DFT results

Task: estimate the transition-state theory with Eckart tunneling on PBE0-D3(BJ)//ωB97X-D3(BJ) result for the gas-phase abstraction Ir(MeCp)(chd) + CH3 → Ir(cyclo[C(CH2)CHCHCHCH])(chd) + CH4 (chd: 1,3-cyclohexadiene) (remark: not checked against measurements).
Answer: log10 of the rate constant in cm³ molecule⁻¹ s⁻¹ (100 °C, high-pressure limit) -17.2, log10 of the rate constant in cm³ molecule⁻¹ s⁻¹ (200 °C, high-pressure limit) -16.6, log10 of the rate constant in cm³ molecule⁻¹ s⁻¹ (300 °C, high-pressure limit) -16.1 and log10 of the rate constant in cm³ molecule⁻¹ s⁻¹ (400 °C, high-pressure limit) -15.7

Task: estimate the transition-state theory with Eckart tunneling on ωB97M-V//ωB97X-D3(BJ) result for the gas-phase reaction H2O + Si(NH2)(OSiH3)3 → NH3 + Si(OH)(OSiH3)3 (second reactant: a molecular model of an amino group on oxide; surface modeled: silicon oxynitride) (remark: not checked against measurements).
Answer: log10 of the rate constant in cm³ molecule⁻¹ s⁻¹ (100 °C, high-pressure limit) -27.8, log10 of the rate constant in cm³ molecule⁻¹ s⁻¹ (200 °C, high-pressure limit) -25.1, log10 of the rate constant in cm³ molecule⁻¹ s⁻¹ (300 °C, high-pressure limit) -23.3 and log10 of the rate constant in cm³ molecule⁻¹ s⁻¹ (400 °C, high-pressure limit) -22.1

Task: estimate the transition-state theory with Eckart tunneling on r²SCAN-D4//ωB97X-D3(BJ) result for the gas-phase reaction Ru(cyclo[CHCHCHCHN])(EtCp) + SiH(NH2)3 → RuH(EtCp) + Si(NH2)3(cyclo[NCHCHCHCH]) (second reactant: a molecular model of a hydride on nitride; surface modeled: silicon nitride) (remark: not checked against measurements; in ωB97M-V at 300 °C it's limited by the products' separation, so only an upper bound; another of the model's groups binds in the highest saddle, which may lie too low).
Answer: log10 of the rate constant in cm³ molecule⁻¹ s⁻¹ (100 °C, high-pressure limit) -34.4, log10 of the rate constant in cm³ molecule⁻¹ s⁻¹ (200 °C, high-pressure limit) -28.8, log10 of the rate constant in cm³ molecule⁻¹ s⁻¹ (300 °C, high-pressure limit) -25.2 and log10 of the rate constant in cm³ molecule⁻¹ s⁻¹ (400 °C, high-pressure limit) -22.7

Q: What does transition-state theory with Eckart tunneling on PBE0-D3(BJ)//ωB97X-D3(BJ) give for the gas-phase ligand exchange Pt(MeCp)(CH3)3 + Si2H6 → PtH(MeCp)(CH3)2 + CH3SiH2SiH3 (remark: not checked against measurements; part of the path wasn't followed, so the barrier may be higher)?
A: The log10 of the rate constant in cm³ molecule⁻¹ s⁻¹ (100 °C, high-pressure limit) is -32.3, the log10 of the rate constant in cm³ molecule⁻¹ s⁻¹ (200 °C, high-pressure limit) is -28.7, the log10 of the rate constant in cm³ molecule⁻¹ s⁻¹ (300 °C, high-pressure limit) is -26.3 and the log10 of the rate constant in cm³ molecule⁻¹ s⁻¹ (400 °C, high-pressure limit) is -24.6.

Q: What does transition-state theory with Eckart tunneling on ωB97M-V//ωB97X-D3(BJ) give for the gas-phase reaction MoH2Cp2 + HOSiH2OSiH2OH → MoH(OSiH2OSiH2OH)Cp2 + H2 (second reactant: a molecular model of a pair of neighbouring silanols; surface modeled: silica) (remark: not checked against measurements; a proton relay through the neighboring OH wasn't searched, and can be far lower)?
A: The log10 of the rate constant in cm³ molecule⁻¹ s⁻¹ (100 °C, high-pressure limit) is -36.6, the log10 of the rate constant in cm³ molecule⁻¹ s⁻¹ (200 °C, high-pressure limit) is -32.2, the log10 of the rate constant in cm³ molecule⁻¹ s⁻¹ (300 °C, high-pressure limit) is -29.4 and the log10 of the rate constant in cm³ molecule⁻¹ s⁻¹ (400 °C, high-pressure limit) is -27.3.

Task: estimate the transition-state theory with Eckart tunneling on r²SCAN-D4//ωB97X-D3(BJ) result for the gas-phase abstraction RhH(CO)4 + CH3 → Rh(CO)4 + CH4 (remark: not checked against measurements; overstated, as the saddle lies below the reactants).
Answer: log10 of the rate constant in cm³ molecule⁻¹ s⁻¹ (100 °C, high-pressure limit) -11.6, log10 of the rate constant in cm³ molecule⁻¹ s⁻¹ (200 °C, high-pressure limit) -11.8, log10 of the rate constant in cm³ molecule⁻¹ s⁻¹ (300 °C, high-pressure limit) -11.8 and log10 of the rate constant in cm³ molecule⁻¹ s⁻¹ (400 °C, high-pressure limit) -11.9

Q: What does transition-state theory with Eckart tunneling on PW6B95-D3(BJ)//ωB97X-D3(BJ) give for the gas-phase abstraction Ru(EtCp)2 + OH → Ru(cyclo[C(CHCH3)CHCHCHCH])(EtCp) + H2O (remark: not checked against measurements; overstated, as the saddle lies below the reactants)?
A: The log10 of the rate constant in cm³ molecule⁻¹ s⁻¹ (100 °C, high-pressure limit) is -10.0, the log10 of the rate constant in cm³ molecule⁻¹ s⁻¹ (200 °C, high-pressure limit) is -10.6, the log10 of the rate constant in cm³ molecule⁻¹ s⁻¹ (300 °C, high-pressure limit) is -11.0 and the log10 of the rate constant in cm³ molecule⁻¹ s⁻¹ (400 °C, high-pressure limit) is -11.2.

Q: What does transition-state theory with Eckart tunneling on r²SCAN-D4//ωB97X-D3(BJ) give for the gas-phase protolysis MoH2Cp2 + HI → MoH2CpI + CpH (remark: the same calculation in ωB97M-V missed its lab check on rates)?
A: The log10 of the rate constant in cm³ molecule⁻¹ s⁻¹ (100 °C, high-pressure limit) is -23.9, the log10 of the rate constant in cm³ molecule⁻¹ s⁻¹ (200 °C, high-pressure limit) is -21.3, the log10 of the rate constant in cm³ molecule⁻¹ s⁻¹ (300 °C, high-pressure limit) is -19.9 and the log10 of the rate constant in cm³ molecule⁻¹ s⁻¹ (400 °C, high-pressure limit) is -18.9.

Task: estimate the transition-state theory with Eckart tunneling on r²SCAN-D4//ωB97X-D3(BJ) result for the gas-phase ligand exchange Ir(Me-amd)(CO)2 + BH3 → IrH(CO)2 + BH2N(C(CH3)(NCH3))(CH3) (Me-amd: N,N'-dimethylacetamidinate) (remark: not checked against measurements; in ωB97M-V at 300 °C it's limited by the products' separation, so only an upper bound; overstated, as the saddle lies below the reactants; the pair may be trapped as a complex).
Answer: log10 of the rate constant in cm³ molecule⁻¹ s⁻¹ (100 °C, high-pressure limit) -11.5, log10 of the rate constant in cm³ molecule⁻¹ s⁻¹ (200 °C, high-pressure limit) -10.5, log10 of the rate constant in cm³ molecule⁻¹ s⁻¹ (300 °C, high-pressure limit) -9.9 and log10 of the rate constant in cm³ molecule⁻¹ s⁻¹ (400 °C, high-pressure limit) -9.6

Task: estimate the transition-state theory with Eckart tunneling on CCSD(T)//ωB97X-D3(BJ) result for the gas-phase abstraction pathway from SiH2I2 + H to SiH2I + HI (remark: this method's rates of abstraction were about tenfold off measurements; its basis overbinds saddles with such heavy atoms, so the barrier is probably too low).
Answer: log10 of the rate constant in cm³ molecule⁻¹ s⁻¹ (100 °C, high-pressure limit) -13.1, log10 of the rate constant in cm³ molecule⁻¹ s⁻¹ (200 °C, high-pressure limit) -12.5, log10 of the rate constant in cm³ molecule⁻¹ s⁻¹ (300 °C, high-pressure limit) -12.0 and log10 of the rate constant in cm³ molecule⁻¹ s⁻¹ (400 °C, high-pressure limit) -11.7

Q: What does transition-state theory with Eckart tunneling on PW6B95-D3(BJ)//ωB97X-D3(BJ) give for the gas-phase protolysis Ti(N(CH3)2)4 + N2H4 → Ti(N(CH3)2)3(NH2NH) + HN(CH3)2 (remark: the same calculation in ωB97M-V missed its lab check on rates)?
A: The log10 of the rate constant in cm³ molecule⁻¹ s⁻¹ (100 °C, high-pressure limit) is -20.9, the log10 of the rate constant in cm³ molecule⁻¹ s⁻¹ (200 °C, high-pressure limit) is -19.9, the log10 of the rate constant in cm³ molecule⁻¹ s⁻¹ (300 °C, high-pressure limit) is -19.1 and the log10 of the rate constant in cm³ molecule⁻¹ s⁻¹ (400 °C, high-pressure limit) is -18.5.

Task: estimate the transition-state theory with Eckart tunneling on r²SCAN-D4//ωB97X-D3(BJ) result for the gas-phase reaction CH3CH2SH + SiH(NH2)3 → H2 + Si(NH2)3(SCH2CH3) (second reactant: a molecular model of a hydride on nitride; surface modeled: silicon nitride) (remark: not checked against measurements).
Answer: log10 of the rate constant in cm³ molecule⁻¹ s⁻¹ (100 °C, high-pressure limit) -33.6, log10 of the rate constant in cm³ molecule⁻¹ s⁻¹ (200 °C, high-pressure limit) -29.9, log10 of the rate constant in cm³ molecule⁻¹ s⁻¹ (300 °C, high-pressure limit) -27.4 and log10 of the rate constant in cm³ molecule⁻¹ s⁻¹ (400 °C, high-pressure limit) -25.6

Q: What does transition-state theory with Eckart tunneling on r²SCAN-D4//ωB97X-D3(BJ) give for the gas-phase ligand exchange SiHCl3 + Al(N(CH3)2)3 → SiCl3N(CH3)2 + AlH(N(CH3)2)2 (remark: not checked against measurements; part of the path wasn't followed, so the barrier may be higher; a far lower saddle may exist)?
A: The log10 of the rate constant in cm³ molecule⁻¹ s⁻¹ (100 °C, high-pressure limit) is -17.6, the log10 of the rate constant in cm³ molecule⁻¹ s⁻¹ (200 °C, high-pressure limit) is -17.1, the log10 of the rate constant in cm³ molecule⁻¹ s⁻¹ (300 °C, high-pressure limit) is -16.8 and the log10 of the rate constant in cm³ molecule⁻¹ s⁻¹ (400 °C, high-pressure limit) is -16.6.

Task: estimate the transition-state theory with Eckart tunneling on ωB97M-V//ωB97X-D3(BJ) (ωB97X-V for some structures) result for the silylation channel of the gas-phase WOCl4 + SiH2Cl2 reaction leading to WO(SiHCl2)Cl3 + HCl (remark: not checked against measurements).
Answer: log10 of the rate constant in cm³ molecule⁻¹ s⁻¹ (100 °C, high-pressure limit) -35.0, log10 of the rate constant in cm³ molecule⁻¹ s⁻¹ (200 °C, high-pressure limit) -30.6, log10 of the rate constant in cm³ molecule⁻¹ s⁻¹ (300 °C, high-pressure limit) -27.8 and log10 of the rate constant in cm³ molecule⁻¹ s⁻¹ (400 °C, high-pressure limit) -25.7

Task: estimate the transition-state theory with Eckart tunneling on PW6B95-D3(BJ)//ωB97X-D3(BJ) result for the gas-phase reaction MoCl5 + SiF(OH)(OSiH3)2 → Mo(OSiF(OSiH3)2)Cl4 + HCl (second reactant: a molecular model of a silanol beside a fluoride; surface modeled: silica) (remark: not checked against measurements).
Answer: log10 of the rate constant in cm³ molecule⁻¹ s⁻¹ (100 °C, high-pressure limit) -17.7, log10 of the rate constant in cm³ molecule⁻¹ s⁻¹ (200 °C, high-pressure limit) -17.6, log10 of the rate constant in cm³ molecule⁻¹ s⁻¹ (300 °C, high-pressure limit) -17.5 and log10 of the rate constant in cm³ molecule⁻¹ s⁻¹ (400 °C, high-pressure limit) -17.4

Task: estimate the transition-state theory with Eckart tunneling on PW6B95-D3(BJ)//ωB97X-D3(BJ) result for the gas-phase protolysis Ru(EtCp)2 + N2H4 → Ru(NH2NH)(EtCp) + EtCpH (EtCpH: 1-ethylcyclopentadiene) (remark: the same calculation in ωB97M-V missed its lab check on rates; part of the path wasn't followed, so the barrier may be higher).
Answer: log10 of the rate constant in cm³ molecule⁻¹ s⁻¹ (100 °C, high-pressure limit) -43.8, log10 of the rate constant in cm³ molecule⁻¹ s⁻¹ (200 °C, high-pressure limit) -37.7, log10 of the rate constant in cm³ molecule⁻¹ s⁻¹ (300 °C, high-pressure limit) -33.7 and log10 of the rate constant in cm³ molecule⁻¹ s⁻¹ (400 °C, high-pressure limit) -30.8